First-principles data

| Formula | Space group | Case | Theory | Remark | Result |
|---|---|---|---|---|---|
| Ta3Cr5N4 | P4mm | neutral point defect v_N (site 1 of 4), vs. pure elements, 48 atoms/cell | DFT (PBEsol) | doubtful | energy of formation 2.66 eV |
| monoclinic InVO4 | C2/m | point defect Hf_In (site 2 of 2), 1 in every 4 substituted | DFT (r2SCAN) | doubtful | substitution energy -4.64 eV |
| Ga8As3Sb5 | P1 | - | N12 | - | density of electronic states g(E) within roughly 0.4 eV on either side of the Fermi level 0.050 states/eV per atom |
| LaYAl2 | P4/mmm | (110)-oriented surface, film 15.5 angstroms in thickness | hybrid DFT (HSE06) | doubtful: it includes the strain energy of another functional's geometry | γ_surf 1.04 J/m² |
| ordered SnSe0.75S1.25 | - | 2D slab | HSE06@PBE | - | calculated E_gap 1.76 eV |
| SrLaAuIn | F-43m | point defect Ba_La, 1 in every 8 substituted | r2SCAN+SOC | - | substitution energy 0.32 eV |
| low-pressure Mg3BN3 | - | point defect Lu_Mg (4-fold site), 1 in every 24 substituted | hybrid DFT (HSE06) | - | calculated largest E_g near the Fermi energy 1.891 eV; calculated gap between the highest occupied and lowest unoccupied levels 0.000 eV |
| LiLa2SbO6 | P21/c | (010)-oriented surface, film 8.6 angstroms in thickness | DFT (PBEsol) | - | ionization potential 5.68 eV |
| Ta2Se3 | P21/m | (110)-oriented surface, film 11.9 angstroms in thickness | DFT-LDA | - | work function 3.74 eV |
| Na2YScSe4 | P2/m | neutral point defect v_Sc, 32-site supercell | DD-RSH-CAM | doubtful | net μ_spin per cell 3 Bohr magnetons |
| ordered Cs0.25Rb0.75Au | R-3m | (11-20)-oriented surface, film 11.5 angstroms in thickness | PET-OMat-S (machine-learned potential) | - | γ_surf 0.14 J/m² |
| CaMo6Te6 | P-6 | - | optB88-vdW | - | calculated gap between the highest occupied and lowest unoccupied levels 0.000 eV |
| Mg2Ir3Zn3 | Amm2 | (010)-oriented surface, film 11.8 angstroms in thickness | r2SCAN+SOC | - | work function 4.56 eV |
| WV2IrO8 | Imm2 | - | hybrid DFT (HSE06) | - | magnetic moment per atom 0.25 μB per atom |
| PdGa4Al | I4/mcm | - | HISS | - | density of electronic states g(E) within roughly 0.4 eV on either side of the Fermi level 0.169 states/eV per atom |
| anatase TiO2 | - | point defect Pd_Ti, 1 in every 10 substituted | DFT (r2SCAN) | - | substitution energy 9.63 eV |